First-principles data

formula  symmetry  system  theory  calculated bandgap [eV]
Ti₂MoGa₂  P4/mbm  -  optB86b-vdW  0.00
FeSbO₄  I4₁md  -1.2% biaxial strain in the (001) plane  HSE06  2.85